DFT results

hybrid DFT (HSE06) gives a defect pair of the hydrogen interstitial and zinc incorporated on the aluminum sublattice in w-aluminum nitride (charge +1, spin 1/2, about Cs symmetry, nucleus: Al with 4 N at 1.88 to 1.90 Å, 4.94 Å from the atom with the most spin, mean of 2 alike) a quadrupole coupling constant C_Q(²⁷Al) of -1.87 MHz, an asymmetry parameter of the electric-field-gradient (EFG) tensor of 0.26, a site spin magnetisation (Voronoi-cell integration) of 0.004 electrons, a net p-electron spin within the atom's projector augmented-wave sphere of 0.003 electrons and an integrated d spin density inside the atomic PAW sphere of 0.003 electrons.

RPBE gives Re_6 on clean TiC(100) (most favorable adsorption geometry found, cluster unreacted with the surface) (remark: the same calculation in r2SCAN+rVV10 missed its lab check) a cluster binding energy per atom vs. separated adatoms on the surface (positive = bound) of 1.49 eV, a ΔE for detaching one adatom to infinite separation on the surface of 2.45 eV, a formation energy per atom relative to the bulk metal of 1.57 eV, a per-atom atomization energy of the supported cluster, to free atoms and the bare surface of 5.48 eV, an energy to split into supported clusters of 4 and 2 atoms of 2.65 eV and an energy to split into supported clusters of 3 and 3 atoms of 4.58 eV.